r2SCAN meta-GGA run on BeH2 (I-42d), (110) surface, 11.1 Å film finished: CBM depth below vacuum = 3.3 eV
r2SCAN meta-GGA run on GeSi7C7Sn (Cm, No. 8), neutral C vacancy (site 5 of 7), 48-atom supercell finished: density of states within about 0.4 eV of the Fermi energy = 0.021 states/eV per atom
r2SCAN meta-GGA run on M'-yttrium tantalate, Pb-for-Y substitution, 1 in every 4 substituted finished: ΔE_sub = 8.4 eV
HSE06 hybrid DFT run on Ta2Nb2CN3 (Cm, No. 8), Bi-for-Nb substitution (next to 2 C and 4 N), with 25% bismuth finished: density of states within about 0.4 eV of the Fermi energy = 0.255 states/eV per atom
vdW-DF-cx run on Ti2Pt3(001) (Cmcm, No. 63), d_slab = 9.2 Å finished: density of states within about 0.2 eV of the Fermi energy = 0.668 states/eV per atom
SevenNet-0+D3(BJ) (machine-learned potential) run on Sc2Pd (Fd-3m, No. 227), Mg-for-Sc substitution (14-fold site), 1 in every 16 substituted finished: ΔE_sub = 0.3 eV
PET-OMat-S (machine-learned potential) run on Ba2TiSe4(100) (I4/mmm, No. 139), d_slab = 4.9 Å finished: surface energy = 0.2 J m-2
DFT (PBEsol) run on K2FeCuC6N6 (P-1, No. 2) finished: largest single-site spin moment (m_max) = 0.611 Bohr magnetons
r2SCAN+D3(BJ) run on LaPtI, Te-for-I substitution in a sheet, 1 in every 8 substituted (remark: doubtful) finished: VBM depth below vacuum = 4.9 eV
vdW-DF-C09 run on LaPd (P21/m) finished: volume = 25 Å³/atom
r2SCAN meta-GGA run on ErCuSi (P63/mmc), neutral Si-on-Cu antisite, 24-atom cell, from the pure elements (remark: doubtful: it includes the strain energy of another functional's geometry) finished: ΔE_f = -1.7 eV
HSE06 hybrid DFT run on V2Ni13 (P-1, No. 2) (remark: doubtful: it includes the strain energy of another functional's geometry) finished: enthalpy of formation = 0.1 eV/atom
DFT (PBEsol) run on ScFeGe (P4/nmm, No. 129), Co-for-Fe substitution, 1 in every 8 substituted finished: density of states within about 0.4 eV of the Fermi energy = 0.963 states/eV per atom, spin polarisation near the Fermi level = -31.81 %, total magnetic moment per cell = 7.223 Bohr magnetons, largest single-site spin moment (m_max) = 1.486 Bohr magnetons
SevenNet-0 (machine-learned potential) run on Co2NiGa3(10-10) (P-3m1, No. 164), d_slab = 10.5 Å finished: surface energy = 1.4 J m-2
DFT (PBEsol) run on IrPt4Ni7 (P-3m1) finished: C13 = 151.3 GPa, C33 = 414.9 GPa, C44 = 99.15 GPa, largest single-site spin moment (m_max) = 0.768 Bohr magnetons, Poisson's ratio ν_H in the Hill approximation = 0.304
rVV10 run on Hf3ZrS4Se4 (P2/m, No. 10), neutral Se vacancy (next to 1 Hf and 2 Zr), 24-atom supercell (remark: doubtful: the moment doesn't fit the electron count, so bands are partly filled on this k-mesh) finished: total magnetic moment per cell = 1.648 Bohr magnetons, largest single-site spin moment (m_max) = 0.241 Bohr magnetons